Computed values

GGA-PBEsol gives Li-Ti co-doped wurtzite GaN with 12.5% Li and 25% Ti on the cation sites (zero stress, one Ga30Ti12Li6N48 special quasirandom structure (SQS), single-domain) (remark: not checked against measurements; functionals disagree widely) a piezoelectric tensor element e33 of 1.33 C/m2.
GGA-PBEsol predicts that polar orthorhombic ZrO2 with Ti substituting for 6.25% of the cations (Zr30Ti2O64 SQS (one configuration), (111) film, in-plane strain +2% biaxial, single domain, long axis labelled 1, polarization axis labelled 3 with its sense taken from the fluorite parent) (remark: not checked against measurements) has a piezoelectric tensor element e33 of -1.86 C/m2, a piezoelectric tensor element e31 of -3.13 C/m2, a piezoelectric tensor element e32 of -2.42 C/m2, a piezoelectric tensor element e15 of -0.57 C/m2 and a piezoelectric tensor element e24 of 0.80 C/m2.
DFT-LDA gives polar orthorhombic ZrO2 (space group Pca2_1) with 3.12% of the cations replaced by Sc and 1.56% of the anions replaced by Cl (cell and ions relaxed to zero stress, single Zr31ScO63Cl SQS cell, single-domain state, 1 along the long axis, 3 along P measured from the fluorite phase) (remark: not checked against measurements) a piezoelectric tensor element e33 of -1.84 C/m2, a piezoelectric tensor element e31 of -1.28 C/m2, a piezoelectric tensor element e32 of -1.76 C/m2, a piezoelectric tensor element e15 of -0.22 C/m2 and a piezoelectric tensor element e24 of 0.74 C/m2.
r²SCAN predicts that wurtzite-type GaN with lutetium substituted on 8.33% of the cation sites (film orientation (0001), +1% biaxial strain, single quasi-random Ga44Lu4N48 supercell, mono-domain) (remark: not checked against measurements) has a piezoelectric tensor element e33 of 1.14 C/m2, a piezoelectric tensor element e31 of -0.37 C/m2, a piezoelectric tensor element e15 of -0.21 C/m2 and an effective piezoelectric stress coefficient e31,f of a clamped film of -0.73 C/m2.
r²SCAN+rVV10 predicts that polar orthorhombic (space group No. 29) Hf0.5Zr0.5O2 co-substituted with Gd (12.5% of cation sites) and Ti (6.25% of cation sites) plus compensating O-site vacancies (3.12% of O sites) (cell and ions relaxed to zero stress, single Hf13Zr13Gd4Ti2O62 SQS cell, single-domain state, 1 along the long axis, 3 along P measured from the fluorite phase) (remark: not checked against measurements; the polar phase is strongly distorted) has a piezoelectric tensor element e33 of -0.73 C/m2, a piezoelectric tensor element e31 of -0.65 C/m2, a piezoelectric tensor element e32 of -0.65 C/m2, a piezoelectric tensor element e15 of 0.03 C/m2 and a piezoelectric tensor element e24 of 0.70 C/m2.
r²SCAN+rVV10 gives GaN (wurtzite, P6_3mc) ((0001)-oriented film, ε = -2% (biaxial), monodomain) (remark: not checked against measurements) a piezoelectric tensor element e33 of 0.59 C/m2, a piezoelectric tensor element e31 of -0.64 C/m2, a piezoelectric tensor element e15 of -0.42 C/m2 and an effective piezoelectric stress coefficient e31,f of a clamped film of -0.78 C/m2.
r²SCAN predicts that polar orthorhombic (Pca21) HfO2 with Ba on 6.25% of the cation sites and compensating vacancies on 3.12% of the O sites ((001) film at 0% biaxial strain, one quasi-random Hf30Ba2O62 cell, single domain, axis 1 the long one and 3 along the polarization as counted from fluorite) (remark: not checked against measurements) has a piezoelectric tensor element e33 of -1.36 C/m2, a piezoelectric tensor element e31 of -1.88 C/m2, a piezoelectric tensor element e32 of -1.83 C/m2, a piezoelectric tensor element e15 of -0.44 C/m2 and a piezoelectric tensor element e24 of 0.41 C/m2.
HSE predicts that ZrO2 (polar orthorhombic, No. 29) doped with Sr and W on 3.12% and 3.12% of the cation sites respectively (cell and ions relaxed to zero stress, single Zr30SrWO64 SQS cell, single-domain state, 1 along the long axis, 3 along P measured from the fluorite phase) (remark: not checked against measurements) has a piezoelectric tensor element e33 of -1.89 C/m2, a piezoelectric tensor element e31 of -3.23 C/m2, a piezoelectric tensor element e32 of -2.15 C/m2, a piezoelectric tensor element e15 of -0.47 C/m2 and a piezoelectric tensor element e24 of 0.62 C/m2.
r²SCAN gives oxygen-doped wurtzite Al0.75Sc0.25N (6.25% of the anion sites) with 2.08% compensating cation vacancies (film orientation (0001), +2% biaxial strain, single quasi-random Al35Sc12N45O3 supercell, mono-domain) (remark: not checked against measurements) a piezoelectric tensor element e33 of 2.48 C/m2, a piezoelectric tensor element e31 of -0.54 C/m2, a piezoelectric tensor element e15 of -0.13 C/m2 and an effective piezoelectric stress coefficient e31,f of a clamped film of -1.91 C/m2.
DFT-LDA gives ZrO2, polar orthorhombic Pca21 structure, O sublattice 1.56% vacant with no charge compensation (-2% biaxially strained single-domain (001) film, Zr32O63 cell, axes 1 and 3 along the long axis and the fluorite-referenced polarization, respectively) (remark: not checked against measurements) a piezoelectric tensor element e33 of -1.43 C/m2, a piezoelectric tensor element e31 of -0.63 C/m2, a piezoelectric tensor element e32 of -1.84 C/m2, a piezoelectric tensor element e15 of -0.01 C/m2 and a piezoelectric tensor element e24 of 0.90 C/m2.
GGA-PBEsol gives Sc-doped wurtzite AlN with Sc on 25% of cation sites, filling adjacent (0001) planes one after another (Al36Sc12N48 supercell, zero stress, monodomain) a piezoelectric tensor element e33 of 1.52 C/m2, a piezoelectric tensor element e31 of -0.52 C/m2, a piezoelectric tensor element e15 of -0.43 C/m2 and an effective piezoelectric stress coefficient e31,f of a clamped film of -1.16 C/m2.
DFT-LDA predicts that polar orthorhombic (Pca21) HfO2 with Ca on 3.12% of the cation sites and compensating vacancies on 1.56% of the O sites ((111) film at 0% biaxial strain, one quasi-random Hf31CaO63 cell, single domain, axis 1 the long one and 3 along the polarization as counted from fluorite) (remark: not checked against measurements) has a piezoelectric tensor element e33 of -1.36 C/m2, a piezoelectric tensor element e31 of -1.05 C/m2, a piezoelectric tensor element e32 of -1.34 C/m2, a piezoelectric tensor element e15 of -0.13 C/m2 and a piezoelectric tensor element e24 of 0.66 C/m2.
r²SCAN+rVV10 gives polar orthorhombic HfO2 with Ti substituting for 6.25% of the cations (Hf30Ti2O64 SQS (one configuration), (111) film, in-plane strain -1% biaxial, single domain, long axis labelled 1, polarization axis labelled 3 with its sense taken from the fluorite parent) (remark: not checked against measurements) a piezoelectric tensor element e33 of -1.59 C/m2, a piezoelectric tensor element e31 of -1.67 C/m2, a piezoelectric tensor element e32 of -1.64 C/m2, a piezoelectric tensor element e15 of -0.27 C/m2 and a piezoelectric tensor element e24 of 0.70 C/m2.
r²SCAN+rVV10 gives HfO2, polar orthorhombic Pca21 structure, O sublattice 3.12% vacant with no charge compensation (+2% biaxially strained single-domain (001) film, Hf32O62 cell, axes 1 and 3 along the long axis and the fluorite-referenced polarization, respectively) (remark: not checked against measurements) a piezoelectric tensor element e33 of -2.23 C/m2, a piezoelectric tensor element e31 of -2.49 C/m2, a piezoelectric tensor element e32 of -1.67 C/m2, a piezoelectric tensor element e15 of -0.46 C/m2 and a piezoelectric tensor element e24 of 0.48 C/m2.
r²SCAN+rVV10 gives wurtzite-type AlN with lanthanum substituted on 16.7% of the cation sites (film orientation (0001), -3% biaxial strain, single quasi-random Al40La8N48 supercell, mono-domain) (remark: not checked against measurements) a piezoelectric tensor element e33 of 0.76 C/m2, a piezoelectric tensor element e31 of -0.75 C/m2, a piezoelectric tensor element e15 of -0.78 C/m2 and an effective piezoelectric stress coefficient e31,f of a clamped film of -1.00 C/m2.
r²SCAN predicts that Zn-Si co-doped wurtzite AlN with 4.17% Zn and 4.17% Si on the cation sites (zero stress, one Al44Zn2Si2N48 special quasirandom structure (SQS), single-domain) (remark: not checked against measurements) has a piezoelectric tensor element e33 of 1.40 C/m2, a piezoelectric tensor element e31 of -0.56 C/m2, a piezoelectric tensor element e15 of -0.30 C/m2 and an effective piezoelectric stress coefficient e31,f of a clamped film of -0.94 C/m2.
GGA-PBEsol gives Be,O-codoped wurtzite GaN with 2.08% of the cation sites occupied by Be and 2.08% of the anion sites by O (zero stress, one Ga47BeN47O special quasirandom structure (SQS), single-domain) (remark: not checked against measurements) a piezoelectric tensor element e33 of 0.77 C/m2, a piezoelectric tensor element e31 of -0.36 C/m2, a piezoelectric tensor element e15 of -0.24 C/m2 and an effective piezoelectric stress coefficient e31,f of a clamped film of -0.55 C/m2.
r²SCAN predicts that wurtzite-type AlN with scandium substituted on 16.7% of the cation sites (film orientation (0001), +2% biaxial strain, single quasi-random Al40Sc8N48 supercell, mono-domain) (remark: not checked against measurements) has a piezoelectric tensor element e33 of 2.48 C/m2, a piezoelectric tensor element e31 of -0.57 C/m2, a piezoelectric tensor element e15 of -0.14 C/m2 and an effective piezoelectric stress coefficient e31,f of a clamped film of -1.83 C/m2.
DFT-LDA predicts that polar orthorhombic (Pca21) ZrO2 with Sr on 3.12% of the cation sites and compensating vacancies on 1.56% of the O sites (stress-free, one quasi-random Zr31SrO63 cell, single domain, axis 1 the long one and 3 along the polarization as counted from fluorite) (remark: not checked against measurements) has a piezoelectric tensor element e33 of -1.74 C/m2, a piezoelectric tensor element e31 of -1.01 C/m2, a piezoelectric tensor element e32 of -1.81 C/m2, a piezoelectric tensor element e15 of -0.15 C/m2 and a piezoelectric tensor element e24 of 0.71 C/m2.
r²SCAN predicts that polar orthorhombic (Pca21) HfO2 with Be on 9.38% of the cation sites and compensating vacancies on 4.69% of the O sites (stress-free, one quasi-random Hf29Be3O61 cell, single domain, axis 1 the long one and 3 along the polarization as counted from fluorite) (remark: not checked against measurements; the polar phase is strongly distorted; a more distorted form of the stress-free polar phase is lower) has a piezoelectric tensor element e33 of -0.74 C/m2, a piezoelectric tensor element e31 of -1.01 C/m2, a piezoelectric tensor element e32 of -0.97 C/m2, a piezoelectric tensor element e15 of -0.06 C/m2 and a piezoelectric tensor element e24 of 0.54 C/m2.
GGA-PBEsol predicts that Mg-Hf co-doped wurtzite AlN with 16.7% Mg and 16.7% Hf on the cation sites (film orientation (0001), +1% biaxial strain, single quasi-random Al32Mg8Hf8N48 supercell, mono-domain) (remark: not checked against measurements) has a piezoelectric tensor element e33 of 2.84 C/m2, a piezoelectric tensor element e31 of -0.68 C/m2, a piezoelectric tensor element e15 of -0.23 C/m2 and an effective piezoelectric stress coefficient e31,f of a clamped film of -2.54 C/m2.
r²SCAN predicts that the polar Pca2₁ phase of HfO2 with 6.25 cat.% Gd and compensating vacancies on 1.56% of O sites (Hf30Gd2O63 SQS (one configuration), (001) film, in-plane strain -2% biaxial, single domain, long axis labelled 1, polarization axis labelled 3 with its sense taken from the fluorite parent) (remark: not checked against measurements) has a piezoelectric tensor element e33 of -0.75 C/m2, a piezoelectric tensor element e31 of -0.87 C/m2, a piezoelectric tensor element e32 of -1.45 C/m2, a piezoelectric tensor element e15 of -0.04 C/m2 and a piezoelectric tensor element e24 of 0.74 C/m2.
r²SCAN+rVV10 predicts that the polar Pca2₁ phase of HfO2 with 6.25 cat.% Y and compensating vacancies on 1.56% of O sites (Hf30Y2O63 SQS (one configuration), (001) film, in-plane strain +3% biaxial, single domain, long axis labelled 1, polarization axis labelled 3 with its sense taken from the fluorite parent) (remark: not checked against measurements) has a piezoelectric tensor element e33 of -2.55 C/m2, a piezoelectric tensor element e31 of -4.24 C/m2, a piezoelectric tensor element e32 of -2.30 C/m2, a piezoelectric tensor element e15 of -0.81 C/m2 and a piezoelectric tensor element e24 of 0.21 C/m2.
r²SCAN predicts that wurtzite Ga0.75Sc0.25N with Gd on 4.17% of the cation sites (stress-free, one quasi-random Ga34Sc12Gd2N48 cell, single domain) (remark: not checked against measurements) has a piezoelectric tensor element e33 of 1.57 C/m2, a piezoelectric tensor element e31 of -0.50 C/m2, a piezoelectric tensor element e15 of -0.26 C/m2 and an effective piezoelectric stress coefficient e31,f of a clamped film of -1.24 C/m2.